sublimation Ga2(C6H12NO)2(Me)4(s) → Ga2(C6H12NO)2(Me)4(g) (C6H12NO has SMILES CC([O-])=NC(C)(C)C), molecular crystal, space group P-1, hypothetical packing copied from the Al analogue; r2SCAN+rVV10//rev-vdW-DF2 (remark: the same calculation in rev-vdW-DF2 missed its lab check on differences between like compounds; a free molecule has an imaginary mode); static sublimation energy without vibrational contributions 127.2 kJ/mol; enthalpy change on sublimation at 298 K 120.1 kJ/mol
solid Zn(C8H11N2)(Et) (C8H11N2 has SMILES CC(C)N=Cc1ccc[n-]1), molecular crystal, space group P21/c, 4 formula units per primitive cell; PBE0-D4//rev-vdW-DF2 (remark: the same calculation in rev-vdW-DF2 missed its lab check on differences between like compounds); static sublimation energy without vibrational contributions 102.9 kJ/mol; sublimation enthalpy at 298 K from the static energy with a −2RT correction 98.0 kJ/mol; D4 term of the sublimation energy excluding zero-point and thermal effects 100.7 kJ/mol
solid Al(C9H19N2)2Cl (C9H19N2 has SMILES CCC(=NC(C)C)[N-]C(C)C), molecular crystal, space group C2/c, 2 formula units per primitive cell; r2SCAN+rVV10//rev-vdW-DF2 (remark: the same calculation in rev-vdW-DF2 missed its lab check on differences between like compounds); static sublimation energy without vibrational contributions 139.5 kJ/mol; sublimation enthalpy at 298 K from the static energy with a −2RT correction 134.6 kJ/mol
sublimation In(C4H7)3(s) → In(C4H7)3(g) (C4H7 has SMILES C=C([CH2-])C), chain structure, space group P21/c, 4 formula units per primitive cell; r2SCAN-D4//rev-vdW-DF2 (remark: the same calculation in rev-vdW-DF2 missed its lab check on differences between like compounds); static sublimation energy without vibrational contributions 146.6 kJ/mol; sublimation enthalpy at 298 K from the static energy with a −2RT correction 141.6 kJ/mol; D4 term of the sublimation energy excluding zero-point and thermal effects 56.7 kJ/mol
solid Si5H8Cl4 (SMILES Cl[SiH2][Si]([SiH2]Cl)([SiH2]Cl)[SiH2]Cl), molecular crystal, space group I-4, 1 formula unit per primitive cell; PBE0-D4//rev-vdW-DF2 (remark: the same calculation in rev-vdW-DF2 missed its lab check on differences between like compounds); static sublimation energy without vibrational contributions 113.3 kJ/mol; enthalpy change on sublimation at 298 K 107.0 kJ/mol; D4 term of the sublimation energy excluding zero-point and thermal effects 124.6 kJ/mol
solid Zn(C14H28N3OS)2 (C14H28N3OS has SMILES CC(C)N(C(=O)N=C([S-])N(C(C)C)C(C)C)C(C)C), molecular crystal, space group P21, 2 formula units per primitive cell; rev-vdW-DF2 (remark: this method missed its lab check on differences between like compounds; this functional's sublimation energies depend on the pseudopotentials); static sublimation energy without vibrational contributions 184.3 kJ/mol; enthalpy change on sublimation at 298 K 181.6 kJ/mol; ΔE (crystal → unrelaxed gas-phase molecules) 196.1 kJ/mol; conformational energy change from the in-crystal to the relaxed gas-phase geometry -11.8 kJ/mol
sublimation Rh2(C11H19N2)4(s) → Rh2(C11H19N2)4(g) (C11H19N2 has SMILES CC(C)(C)c1cc(C(C)(C)C)[n-]n1), molecular crystal, space group C2/c, 2 formula units per primitive cell; r2SCAN-D4//rev-vdW-DF2 (remark: the same calculation in rev-vdW-DF2 missed its lab check on differences between like compounds); static sublimation energy without vibrational contributions 156.5 kJ/mol; enthalpy change on sublimation at 298 K 154.0 kJ/mol; D4 term of the sublimation energy excluding zero-point and thermal effects 124.6 kJ/mol
sublimation 1/2 Cu2(C10H19N2)2(s) → CuC10H19N2(g) (C10H19N2 has SMILES CC(C)(C)N=C1CCC(C)(C)[N-]1), molecular crystal, space group P21/c, 2 formula units per primitive cell; PBE0-D4//rev-vdW-DF2 (remark: the same calculation in rev-vdW-DF2 missed its lab check on differences between like compounds); static sublimation energy without vibrational contributions 295.7 kJ/mol; enthalpy change on sublimation at 298 K 288.9 kJ/mol
sublimation Al2(C4H7O2)2(Et)4(s) → Al2(C4H7O2)2(Et)4(g) (C4H7O2 has SMILES CC(=O)C(C)[O-]), molecular crystal, space group P-1, 2 formula units per primitive cell, an ordered model of a disordered crystal; PBE0-D4//rev-vdW-DF2 (remark: the same calculation in rev-vdW-DF2 missed its lab check on differences between like compounds); static sublimation energy without vibrational contributions 132.5 kJ/mol; sublimation enthalpy at 298 K from the static energy with a −2RT correction 127.6 kJ/mol; D4 term of the sublimation energy excluding zero-point and thermal effects 119.2 kJ/mol
solid Sn(C7H15N2O)2 (C7H15N2O has SMILES CN(C)C([O-])=NC(C)(C)C), molecular crystal, space group P-1, 2 formula units per primitive cell; PBE0-D4//rev-vdW-DF2 (remark: the same calculation in rev-vdW-DF2 missed its lab check on differences between like compounds); static sublimation energy without vibrational contributions 107.3 kJ/mol; enthalpy change on sublimation at 298 K 102.2 kJ/mol; D4 term of the sublimation energy excluding zero-point and thermal effects 119.5 kJ/mol
sublimation Al(tmeda)H3(s) → Al(tmeda)H3(g), chain structure, space group P21/c, 4 formula units per primitive cell; r2SCAN+rVV10//rev-vdW-DF2 (remark: the same calculation in rev-vdW-DF2 missed its lab check on differences between like compounds); static sublimation energy without vibrational contributions 125.5 kJ/mol; enthalpy change on sublimation at 298 K 118.2 kJ/mol
sublimation 1/4 Cu4(C3H5O2)4(s) → CuC3H5O2(g) (C3H5O2 has SMILES CCC(=O)[O-]), molecular crystal, space group P-1, 2 formula units per primitive cell, an ordered model of a disordered crystal; r2SCAN+rVV10//rev-vdW-DF2 (remark: the same calculation in rev-vdW-DF2 missed its lab check on differences between like compounds; the crystal's bond lengths may be wrong, to judge by measurements); static sublimation energy without vibrational contributions 305.1 kJ/mol; sublimation enthalpy at 298 K from the static energy with a −2RT correction 300.2 kJ/mol
crystalline Ga(C4H11N)H3 (C4H11N SMILES: CC(C)(C)N), molecular crystal, space group Pnma, 4 formula units per primitive cell; r2SCAN-D4//rev-vdW-DF2 (remark: the same calculation in rev-vdW-DF2 missed its lab check on differences between like compounds); static sublimation energy without vibrational contributions 79.9 kJ/mol; sublimation enthalpy at 298 K from the static energy with a −2RT correction 74.9 kJ/mol; D4 term of the sublimation energy excluding zero-point and thermal effects 32.9 kJ/mol
the sublimation Zn2(C6H12NS2)4(s) → Zn2(C6H12NS2)4(g) (C6H12NS2 has SMILES CCN(C(=S)[S-])C(C)C), molecular crystal, space group P21/c, 2 formula units per primitive cell; PBE0-D4//rev-vdW-DF2 (remark: the same calculation in rev-vdW-DF2 missed its lab check on differences between like compounds); static sublimation energy without vibrational contributions 223.4 kJ/mol; enthalpy change on sublimation at 298 K 221.7 kJ/mol; D4 term of the sublimation energy excluding zero-point and thermal effects 229.5 kJ/mol
the sublimation Cu2(C12H30N5Si2)2(s) → Cu2(C12H30N5Si2)2(g) (C12H30N5Si2 has SMILES CN(C)C(=N[Si](C)(C)C)N=C([N-][Si](C)(C)C)N(C)C), molecular crystal, space group C2/c, 2 formula units per primitive cell; rev-vdW-DF2 (remark: this method missed its lab check on differences between like compounds; this functional's sublimation energies depend on the pseudopotentials); static sublimation energy without vibrational contributions 179.8 kJ/mol; sublimation enthalpy at 298 K from the static energy with a −2RT correction 174.8 kJ/mol; ΔE (crystal → unrelaxed gas-phase molecules) 188.3 kJ/mol; conformational energy change from the in-crystal to the relaxed gas-phase geometry -8.5 kJ/mol
solid Ir(hfac)3, molecular crystal, space group P21/c, 4 formula units per primitive cell, hypothetical packing copied from the Cr analogue; r2SCAN+rVV10//rev-vdW-DF2 (remark: the same calculation in rev-vdW-DF2 missed its lab check on differences between like compounds); static sublimation energy without vibrational contributions 155.6 kJ/mol; sublimation enthalpy at 298 K from the static energy with a −2RT correction 150.6 kJ/mol
solid Pd(C8H8F6NO2)2 (C8H8F6NO2 has SMILES COCCN=C(C=C([O-])C(F)(F)F)C(F)(F)F), molecular crystal, space group P-1, 2 formula units per primitive cell, an ordered model of a disordered crystal; r2SCAN-D4//rev-vdW-DF2 (remark: the same calculation in rev-vdW-DF2 missed its lab check on differences between like compounds); static sublimation energy without vibrational contributions 134.6 kJ/mol; sublimation enthalpy at 298 K from the static energy with a −2RT correction 129.7 kJ/mol; D4 term of the sublimation energy excluding zero-point and thermal effects 85.1 kJ/mol
sublimation Cu2(C9H18N2)2(OtBu)2(s) → Cu2(C9H18N2)2(OtBu)2(g) (C9H18N2 has SMILES CC(C)N1[C-]=[N+](C(C)C)CC1), molecular crystal, space group P21/c, 2 formula units per primitive cell; r2SCAN+rVV10//rev-vdW-DF2 (remark: the same calculation in rev-vdW-DF2 missed its lab check on differences between like compounds); static sublimation energy without vibrational contributions 187.8 kJ/mol; sublimation enthalpy at 298 K from the static energy with a −2RT correction 182.9 kJ/mol
solid Mo(C11H11)(allyl)(CO)2 (C11H11 has SMILES Cc1ccc(C)[c-]2cccc12), molecular crystal, space group P21/c, 4 formula units per primitive cell; PBE0-D4//rev-vdW-DF2 (remark: the same calculation in rev-vdW-DF2 missed its lab check on differences between like compounds); static sublimation energy without vibrational contributions 104.7 kJ/mol; sublimation enthalpy at 298 K from the static energy with a −2RT correction 99.8 kJ/mol; D4 term of the sublimation energy excluding zero-point and thermal effects 108.9 kJ/mol
solid Sn(C8H4F13S)4 (C8H4F13S has SMILES FC(F)(F)C(F)(F)C(F)(F)C(F)(F)C(F)(F)C(F)(F)CC[S-]), molecular crystal, space group C2/c, 2 formula units per primitive cell; PBE0-D4//rev-vdW-DF2 (remark: the same calculation in rev-vdW-DF2 missed its lab check on differences between like compounds); static sublimation energy without vibrational contributions 207.9 kJ/mol; sublimation enthalpy at 298 K from the static energy with a −2RT correction 202.9 kJ/mol; D4 term of the sublimation energy excluding zero-point and thermal effects 231.6 kJ/mol
solid In(C13H20N2O2)Cl (C13H20N2O2 has SMILES CC([O-])=CC(C)=NCCCN=C(C)C=C(C)[O-]), molecular crystal, space group P-1, 4 formula units per primitive cell; r2SCAN+rVV10//rev-vdW-DF2 (remark: the same calculation in rev-vdW-DF2 missed its lab check on differences between like compounds); static sublimation energy without vibrational contributions 160.4 kJ/mol; sublimation enthalpy at 298 K from the static energy with a −2RT correction 155.5 kJ/mol
solid Mo(C5H4tBu)2Br2, molecular crystal, space group P21212, 2 formula units per primitive cell; rev-vdW-DF2 (remark: this method missed its lab check on differences between like compounds; this functional's sublimation energies depend on the pseudopotentials); static sublimation energy without vibrational contributions 155.6 kJ/mol; enthalpy change on sublimation at 298 K 150.9 kJ/mol; ΔE (crystal → unrelaxed gas-phase molecules) 173.7 kJ/mol; conformational energy change from the in-crystal to the relaxed gas-phase geometry -18.1 kJ/mol
sublimation 1/2 Ga2(dmae)2(Me)4(s) → GaC6H16NO(g), molecular crystal, space group Pna21, hypothetical packing copied from the In analogue; rev-vdW-DF2 (remark: this method missed its lab check on differences between like compounds; this functional's sublimation energies depend on the pseudopotentials); static sublimation energy without vibrational contributions 104.5 kJ/mol; enthalpy change on sublimation at 298 K 99.6 kJ/mol
solid Ru(C5Me5)(C6H5BN) (C6H5BN has SMILES N#CB1C=CC=C[CH-]1), molecular crystal, space group P21/c, 4 formula units per primitive cell; rev-vdW-DF2 (remark: this method missed its lab check on differences between like compounds; this functional's sublimation energies depend on the pseudopotentials); static sublimation energy without vibrational contributions 131.6 kJ/mol; sublimation enthalpy at 298 K from the static energy with a −2RT correction 126.6 kJ/mol; ΔE (crystal → unrelaxed gas-phase molecules) 138.0 kJ/mol; conformational energy change from the in-crystal to the relaxed gas-phase geometry -6.4 kJ/mol
sublimation Al2(C9H10NO)2(Me)4(s) → Al2(C9H10NO)2(Me)4(g) (C9H10NO has SMILES [O-]C1CCCc2cccnc21), molecular crystal, space group C2, 1 formula unit per primitive cell, an ordered model of a disordered crystal; rev-vdW-DF2 (remark: this method missed its lab check on differences between like compounds; this functional's sublimation energies depend on the pseudopotentials); static sublimation energy without vibrational contributions 181.9 kJ/mol; sublimation enthalpy at 298 K from the static energy with a −2RT correction 176.9 kJ/mol; ΔE (crystal → unrelaxed gas-phase molecules) 185.2 kJ/mol; conformational energy change from the in-crystal to the relaxed gas-phase geometry -3.3 kJ/mol
reaction (1/2) Nb2Cl10(cr) → NbCl5(g), molecular crystal, space group C2/m, 3 formula units per primitive cell; r2SCAN+rVV10//rev-vdW-DF2 (remark: the same calculation in rev-vdW-DF2 missed its lab check on differences between like compounds); static sublimation energy without vibrational contributions 88.5 kJ/mol; enthalpy change on sublimation at 298 K 83.6 kJ/mol
solid C8H20Sb2 (SMILES C[CH2][Sb]([CH2]C)[Sb]([CH2]C)[CH2]C), molecular crystal, space group P-1, 2 formula units per primitive cell; PBE0-D4//rev-vdW-DF2 (remark: the same calculation in rev-vdW-DF2 missed its lab check on differences between like compounds; the crystal's bond lengths may be wrong, to judge by measurements); static sublimation energy without vibrational contributions 101.8 kJ/mol; enthalpy change on sublimation at 298 K 98.1 kJ/mol; D4 term of the sublimation energy excluding zero-point and thermal effects 102.6 kJ/mol
the sublimation Ga2(C4H7O3)2(Me)4(s) → Ga2(C4H7O3)2(Me)4(g) (C4H7O3 has SMILES COC(=O)C(C)[O-]), molecular crystal, space group P21/c, 2 formula units per primitive cell; r2SCAN-D4//rev-vdW-DF2 (remark: the same calculation in rev-vdW-DF2 missed its lab check on differences between like compounds); static sublimation energy without vibrational contributions 136.0 kJ/mol; enthalpy change on sublimation at 298 K 129.3 kJ/mol; D4 term of the sublimation energy excluding zero-point and thermal effects 77.3 kJ/mol
solid Ti(C8H13O3)2(OiPr)2 (C8H13O3 has SMILES CC([O-])=CC(=O)OC(C)(C)C), molecular crystal, space group C2/c, 2 formula units per primitive cell, hypothetical packing copied from the Zr analogue, an ordered model of a disordered crystal; PBE0-D4//rev-vdW-DF2 (remark: the same calculation in rev-vdW-DF2 missed its lab check on differences between like compounds); static sublimation energy without vibrational contributions 108.9 kJ/mol; sublimation enthalpy at 298 K from the static energy with a −2RT correction 104.0 kJ/mol; D4 term of the sublimation energy excluding zero-point and thermal effects 139.4 kJ/mol
solid W(C11H11)(allyl)(CO)2 (C11H11 has SMILES Cc1ccc(C)[c-]2cccc12), molecular crystal, space group P21/c, 4 formula units per primitive cell, hypothetical packing copied from the Mo analogue; r2SCAN-D4//rev-vdW-DF2 (remark: the same calculation in rev-vdW-DF2 missed its lab check on differences between like compounds); static sublimation energy without vibrational contributions 112.9 kJ/mol; sublimation enthalpy at 298 K from the static energy with a −2RT correction 108.0 kJ/mol; D4 term of the sublimation energy excluding zero-point and thermal effects 67.7 kJ/mol
solid Ru(C14H15)(C5Me5) (C14H15 has SMILES Cc1c2c(c(C)[c-]3cccc13)CCC2), molecular crystal, space group P-1, 2 formula units per primitive cell; r2SCAN+rVV10//rev-vdW-DF2 (remark: the same calculation in rev-vdW-DF2 missed its lab check on differences between like compounds); static sublimation energy without vibrational contributions 141.8 kJ/mol; sublimation enthalpy at 298 K from the static energy with a −2RT correction 136.8 kJ/mol
solid Zn(bipy)(acac)2, molecular crystal, space group P212121, 4 formula units per primitive cell; r2SCAN-D4//rev-vdW-DF2 (remark: the same calculation in rev-vdW-DF2 missed its lab check on differences between like compounds); static sublimation energy without vibrational contributions 176.0 kJ/mol; sublimation enthalpy at 298 K from the static energy with a −2RT correction 171.0 kJ/mol; D4 term of the sublimation energy excluding zero-point and thermal effects 93.9 kJ/mol